Calculated properties

Within vdW-DF3-opt2, Rh3 Te2 [#63] is found to have a volumetric mass density of 10.35 g/cm³, a decomposition energy (negative if stable) of 44 meV atom⁻¹ and a Fermi-level density of states of 0.69 per eV per atom.
Cu1 In3 Se5 [#20] was studied in r2SCAN meta-GGA, where its volumetric mass density equals 5.44 g/cm³, its decomposition energy (negative if stable) equals 7 meV atom⁻¹ and its energy of cohesion equals 3.27 eV/atom.
Within r2SCAN+rVV10, (C4H3O2N2F)(C2H3OF3) [#4] is found to have a volumetric mass density of 1.90 g/cm³, a decomposition energy (negative if stable) of 202 meV atom⁻¹ and an energy of cohesion of 4.74 eV/atom.
Sn3 Sr1 Te4 [#166] (without spin polarization) was studied in r2SCAN+rVV10, where its volumetric mass density equals 5.97 g/cm³ and its energy of cohesion equals 3.49 eV/atom.
Within r2SCAN+U, BaNi4O8 [R-3m] is found to have a volumetric mass density of 4.68 g/cm³ and a decomposition energy (negative if stable) of 48 meV atom⁻¹.
Al1 C1 Nb1 Ti1 [#186] was studied in r2SCAN meta-GGA, where its volumetric mass density equals 5.27 g/cm³, its decomposition energy (negative if stable) equals 1 meV atom⁻¹, its energy of cohesion equals 6.29 eV/atom and its Fermi-level density of states equals 0.32 per eV per atom.
CuInAl4S8 [F-43m] was studied in r2SCAN meta-GGA, where its volumetric mass density equals 3.49 g/cm³, its decomposition energy (negative if stable) equals -2 meV atom⁻¹ and its energy of cohesion equals 4.26 eV/atom.
Ca1 Ni1 Si2 [#63] was studied in r2SCAN meta-GGA, where its volumetric mass density equals 3.86 g/cm³, its decomposition energy (negative if stable) equals -12 meV atom⁻¹, its energy of cohesion equals 4.63 eV/atom and its Fermi-level density of states equals 0.39 per eV per atom.
Within r2SCAN meta-GGA, Cu1 Sc2 Si3 [#69] is found to have a volumetric mass density of 4.00 g/cm³, a decomposition energy (negative if stable) of 16 meV atom⁻¹, an energy of cohesion of 4.97 eV/atom and a Fermi-level density of states of 0.29 per eV per atom.
Within r2SCAN meta-GGA, Na3 Tl4 [#166] is found to have a volumetric mass density of 7.35 g/cm³, a decomposition energy (negative if stable) of -2 meV atom⁻¹, an energy of cohesion of 1.81 eV/atom and a Fermi-level density of states of 0.33 per eV per atom.
Within r2SCAN meta-GGA, CaAg6Al6 [Immm] is found to have a volumetric mass density of 6.18 g/cm³, a decomposition energy (negative if stable) of 12 meV atom⁻¹, an energy of cohesion of 3.30 eV/atom and a Fermi-level density of states of 0.23 per eV per atom.
Within r2SCAN+rVV10, F8 Sb2 Zn1 [#12] is found to have a volumetric mass density of 4.93 g/cm³, a decomposition energy (negative if stable) of 24 meV atom⁻¹ and an energy of cohesion of 3.82 eV/atom.